Sn2P2S6 (space group Pc)
functional: DFT (r2SCAN)
stiffness coefficient c44: 13.0 GPa
stiffness coefficient c55: 11.9 GPa
stiffness coefficient c66: 10.6 GPa
stiffness coefficient c15: 2.5 GPa
stiffness coefficient c25: 1.6 GPa
stiffness coefficient c35: 6.0 GPa

NaAlSi (space group P4/nmm)
functional: DFT (r2SCAN)
stiffness coefficient c11: 102 GPa
stiffness coefficient c12: 29.3 GPa
stiffness coefficient c13: 19.4 GPa
stiffness coefficient c33: 68.8 GPa
stiffness coefficient c44: 25.0 GPa
stiffness coefficient c66: 23.8 GPa

orthorhombic CrB
functional: DFT (r2SCAN)
stiffness coefficient c44: 239 GPa
stiffness coefficient c55: 290 GPa
stiffness coefficient c66: 238 GPa

tetragonal SrPt2B2C (space group I4/mmm)
functional: DFT (r2SCAN)
stiffness coefficient c11: 248 GPa
stiffness coefficient c12: 160 GPa
stiffness coefficient c13: 122 GPa
stiffness coefficient c33: 309 GPa
stiffness coefficient c44: 69.0 GPa
stiffness coefficient c66: 138 GPa

monoclinic La3Pt2Zn4 (space group C2/m)
functional: DFT (r2SCAN)
stiffness coefficient c44: 17.6 GPa
stiffness coefficient c55: 22.2 GPa
stiffness coefficient c66: 17.2 GPa
stiffness coefficient c15: -10.5 GPa
stiffness coefficient c25: -12.5 GPa
stiffness coefficient c35: -11.2 GPa

Ti5PtSb2 (space group I4/mcm)
functional: DFT (r2SCAN)
stiffness coefficient c11: 242 GPa
stiffness coefficient c12: 101 GPa
stiffness coefficient c13: 68.5 GPa
stiffness coefficient c33: 243 GPa
stiffness coefficient c44: 48.1 GPa
stiffness coefficient c66: 83.2 GPa

tetragonal Mg2Pt9Sn (space group P4/mmm)
functional: DFT (r2SCAN)
stiffness coefficient c11: 292 GPa
stiffness coefficient c12: 176 GPa
stiffness coefficient c13: 171 GPa
stiffness coefficient c33: 285 GPa
stiffness coefficient c44: 93.0 GPa
stiffness coefficient c66: 107 GPa

monoclinic Mg2InBi (space group P21/m)
functional: r2SCAN+rVV10
stiffness coefficient c46: 0.5 GPa

monoclinic MnSO3 (space group P21/c)
functional: r2SCAN+U
stiffness coefficient c46: 3.1 GPa

orthorhombic YScPt4Si2 (space group Amm2)
functional: DFT (r2SCAN)
stiffness coefficient c11: 381 GPa
stiffness coefficient c12: 141 GPa
stiffness coefficient c13: 80.2 GPa
stiffness coefficient c22: 231 GPa
stiffness coefficient c23: 147 GPa
stiffness coefficient c33: 258 GPa

monoclinic Ag2Mg3F8 (space group C2/m)
functional: DFT (r2SCAN)
stiffness coefficient c44: 21.6 GPa
stiffness coefficient c55: 17.2 GPa
stiffness coefficient c66: 7.0 GPa
stiffness coefficient c15: 4.9 GPa
stiffness coefficient c25: 0.0 GPa
stiffness coefficient c35: 12.0 GPa

orthorhombic CrRuRh2 (space group Pmm2)
functional: DFT (r2SCAN)
stiffness coefficient c11: 459 GPa
stiffness coefficient c12: 128 GPa
stiffness coefficient c13: 150 GPa
stiffness coefficient c22: 482 GPa
stiffness coefficient c23: 141 GPa
stiffness coefficient c33: 451 GPa